Calculated properties

compound  symmetry  system  method  remark  result
hexagonal Sc3NiPtCu3  P-62c  -  OFR2  -  density of states within about 0.4 eV of the Fermi level 0.704 states/eV per atom
monoclinic Mg3HfTi2N6  C2/m  Si-for-N substitution (site 2 of 2), 1/18 substitution  HSE06  doubtful: it includes the strain energy of another functional's geometry  substitution energy 7.68 eV